Computed values

* am-InGaZnO4, O atom (neighbours Ga at 1.97 Å (which has 4 O), Zn at 2.03 Å (5 O), In at 2.09 Å (5 O), In at 2.33 Å (4 O); 2.39 Å from the defect) at an O vacancy (charge 0; the missing O was bonded to 1 In, 2 Ga and 1 Zn; nearest metals In at 1.6 Å, Zn at 2.0 Å, Ga at 2.3 Å, Ga at 2.5 Å and Ga at 2.8 Å): r2SCAN with a full core hole (remark: such values missed their lab check; a learned potential made the glass) O K-edge absorption onset shift relative to the same atom without the defect 0.08 eV, O K-edge NEXAFS centroid shift referenced to the same atom without the defect 0.61 eV